Calculated properties

r2SCAN+rVV10 run on initially bare Si(100), with buckled dimers (p(2×2)), after adsorbing 10.2 N per nm², 1.18 nm² cell (remark: a rebuilt layer, which a real surface needn't reach; from a provisional projection) finished: initial mean ICOHP of intact Si–Si backbonds, surface Si later bonded to 2 added N = -5.53 eV, ⟨ICOHP⟩ of intact Si–Si backbonds, after modification, surface Si with 2 added N = -5.55 eV